Simulation summary

As1 B2 P1 (Pmc2_1) by r2SCANh (remark: doubtful: it includes the strain energy of another functional's geometry) -> E_mix (ref. BP and BAs, both P63mc) 8.391 meV/atom